wurtzite aluminum nitride, N-site Cl (Cl(N)), charge -1, spin 1/2, about Cs symmetry, nucleus: Al with 4 N at 1.83 to 1.90 Å, 5.22 Å from the atom with the most spin, mean of 4 alike by HSE (remark: the isotropic part lacks core polarization) => ²⁷Al isotropic hyperfine coupling constant 18.4 MHz, ²⁷Al dipolar hyperfine coupling b (A∥ = a_iso + 2b) 0.92 MHz
α-aluminum oxide, O-site N (N(O)), charge 0, spin 1/2, about C2 symmetry, nucleus: Al with 5 O at 1.84 to 2.02 Å and 1 N at 2.02 Å, 2.02 Å from the atom with the most spin, mean of 2 alike by PBEsol on HSE06 geometries (remark: the isotropic part lacks core polarization) => ²⁷Al isotropic hyperfine coupling constant 6.52 MHz, ²⁷Al dipolar hyperfine coupling b (A∥ = a_iso + 2b) 3.43 MHz